Simulation summary

[MACE-MPA-0 (machine-learned potential)] TiTa3Co8 in P3m1, uniaxial strain ε = -1.5% along [0001]: energy relative to the unstrained cell = 1.810 meV/atom, uniaxial stress, positive in tension = -3.051 GPa
[r2SCAN] Ga2AlP3 in P3m1, ε_biax = +2% in the (0001) plane: energy relative to the unstrained cell = 9.996 meV/atom, mean in-plane stress, positive in tension = 3.843 GPa
[PBE] Al2PAs in P3m1: static permittivity = 11.0
[r2SCAN] TiWO5 in Pmn21, pressurized to 15 GPa: lattice constant a = 3.707 Å, lattice constant b = 3.772 Å, lattice constant c = 12.17 Å, density = 6.085 g/cm³, mean distance to the nearest neighbour = 1.783 Å, shortest distance from Ti to its first shell of neighbours = 1.697 Å
[WC] NbNiGe2Si2 in C2, pressurized to 5 GPa: density of states within about 0.2 eV of the Fermi level = 0.680 states/eV per atom
[r2SCAN] CdZn2Te3 in C2221: energy of formation = -0.56 eV per atom
[LDA] Ti2HfMoC4 in C2/m: volume = 10.3 Å³ per atom
[PBEsol] Pb2Hg6SeSTe6 in R3m: density = 7.743 g/cm³, mean distance to the nearest neighbour = 2.734 Å, lattice constant a = 8.898 Å, lattice constant c = 23.41 Å, mean distance from the Pb site to its 4 nearest neighbours = 3.054 Å